With HSE06, we obtain for Hf$_2$V$_2$C$_3$N [R$\bar{3}$m, No. 166] a bulk modulus of 287 GPa.

Calculations on palladium germanide (PdGe$_4$) [Ccce, No. 68] with MACE-MPA-0 (machine-learned potential) (remark: doubtful: it relaxed to a cell whose proportions differ from the given one's by over 8%) yield an energy of formation of 0.0 eV/atom.